At the r²SCAN+rVV10 with HSE06 band edges level, the Ge$_{2}$ON$_{2}$(110) (Cmc2$_{1}$)/Si$_{3}$N$_{4}$(10$\bar{1}$0) (P31c) heterojunction shows a valence-band edge of the film above that of the substrate of -0.535 eV and a conduction-band edge of the film above that of the substrate of -2.22 eV. According to an optimally tuned hybrid (PBE-based), sulfuryl fluoride (SO$_{2}$F$_{2}$) (P4$_{1}$2$_{1}$2) has a computed difference between the minimum direct gap and the fundamental gap with the optimally tuned hybrid functional of 0.03 eV, an optimally tuned α$_{SR}$ of 42.9 % and a spread of the WF selected for tuning of 1.88 Å². According to r²SCAN+rVV10, Ga$_{2}$O$_{3}$(01$\bar{1}$2) (corundum type) with a Bi(0001) overlayer has an interfacial spacing d of 2.52 Å. According to r²SCAN+rVV10, KHgF$_{3}$(110) (Pm$\bar{3}$m) on an InAs(110) (F$\bar{4}$3m) substrate has a work of interfacial separation of 1.35 J m⁻², a shortest film–substrate distance of 2.04 Å and an interface dipole potential step ΔV of 1.37 eV. At the r2SCAN meta-GGA level, Zr$_{3}$NbC$_{4}$ (Pm$\bar{3}$m) shows a cell volume per atom of 12.6 Å³ per atom. At the r²SCAN+rVV10 with HSE06 band edges level, the MoSe$_{2}$(0001) (P6$_{3}$/mmc)/AlF$_{3}$(10$\bar{1}$1) (R$\bar{3}$c) heterojunction shows a valence-band edge of the film above that of the substrate of 8.42 eV and a conduction-band edge of the film above that of the substrate of -0.922 eV. According to r²SCAN+rVV10, Re(0001) (P6$_{3}$/mmc) on a Cr$_{2}$O$_{3}$(01$\bar{1}$2) (R$\bar{3}$c) substrate, coincidence cell 2 has a shortest film–substrate distance of 2.08 Å and an interface dipole potential step ΔV of 0.865 eV. At the r²SCAN+rVV10 level, Ta$_{4}$N$_{5}$(001) (I4/m) on a TiN(100) (Fm$\bar{3}$m) substrate shows a work of interfacial separation of 3.54 J m⁻², a shortest film–substrate distance of 2.13 Å and a contact potential across the interface of -0.0774 eV.